Calculated properties

- AlN [P63mc], wurtzite structure, under a constant hydrostatic pressure of 8 GPa, in tension along [2-1-10], other stresses relaxed, stress and strain counted from the hydrostatic state: GGA-PBEsol (remark: not checked against measurements) ideal tensile strength (first peak of the true stress) 26.4 GPa, engineering tensile strain at the peak stress 12.5 %
- Σ5 (310)[001] symmetric tilt grain boundary in bcc Mo, 0 K tensile test along the GB normal without lateral cell relaxation, 450 eV cutoff, 26-site bicrystal with a minimum width of 3.2 Å and a boundary every 13 Å: GGA-PBEsol (remark: not checked against measurements; usually a few % past an instability) ideal tensile strength (the highest normal stress) 35.2 GPa
- cubic W [Im$\bar{3}$m], under uniaxial tension along [221], all other stress components relaxed: GGA-PBEsol (remark: the same calculation in r2SCAN missed its lab check) ideal tensile strength (first peak of the true stress) 43.0 GPa
- cubic Al [Fm$\bar{3}$m], [100] tensile test at a constant confining pressure of 8 GPa, other stresses relaxed, stress and strain measured from the hydrostatically compressed state: r²SCAN (remark: not checked against measurements; in r2SCAN an instability sets in before the peak) ideal tensile strength (first peak of the true stress) 23.3 GPa, engineering tensile strain at the peak stress 35 %
- GaAs [F-43m], under a constant hydrostatic pressure of 8 GPa, in tension along [111], other stresses relaxed, stress and strain counted from the hydrostatic state: GGA-PBEsol (remark: not checked against measurements) ideal tensile strength (first peak of the true stress) 21.7 GPa, engineering tensile strain at the peak stress 22.5 %
- Si [Fd$\bar{3}$m], ordered alloy with C on 1 of 16 Si sites, neutral Si$_{15}$C supercell, space group F$\bar{4}$3m, uniaxial tension along [111], all other stress components relaxed: r²SCAN (remark: not checked against measurements; the structure may change to another form before the highest stress; earlier instabilities weren't tested) ideal tensile strength (first peak of the true stress) 17.2 GPa, engineering tensile strain at the peak stress 20 %, change in the ideal tensile strength from the pure host's -19.7 %
- GaN [P6$_{3}$mc], ordered alloy with Al on 1 of 2 Ga sites, B4 parent lattice, cell formula GaAlN$_{2}$, cell symmetry P3m1, total charge 0, complete (0001) planes of Al, [0001] tensile test under uniaxial stress conditions: HSE06 on r²SCAN geometries (remark: not checked against measurements; earlier instabilities weren't tested) ideal tensile strength (estimated at r2SCAN's peak strain) 38.4 GPa
- cubic Ge [Fd$\bar{3}$m], relaxed [111] tensile loading at a fixed hydrostatic pressure of −2 GPa, stress and strain measured from equilibrium at that pressure: HSE06 on r²SCAN geometries (remark: not checked against measurements; a rough estimate, from a coarse k-mesh) ideal tensile strength (estimated at r2SCAN's peak strain) 13.0 GPa